DFT results

We ran r2SCAN on H at an interstitial site in amorphous InGaZnO₄ formed by cooling at 3 K/ps (q = -1, H attached to an O that binds Zn at 1.99 Å, 2.07 Å and 2.08 Å, with the second-nearest O 1.87 Å from H) (remark: a learned potential made the glass; this method's wavenumbers just missed their lab check) and found that its harmonic O–H bond-stretching wavenumber is 3303 1/cm, its length of the O–H bond is 0.988 angstrom and its q_Bader(H) is 0.61 e.